crystal & space group & system & theory & remark & result \\
\hline
trigonal La₆TiGe₂S₁₄ (10-10) & P3 & top layer S, then S and La, from the bulk band edges & DFT-r2SCAN & - & EA 3.60 eV \\
rhombohedral ZnAlPSe & R3m & small electron polaron & DFT-r2SCAN & no self-trapped carrier was found & E_trap 0.00 eV \\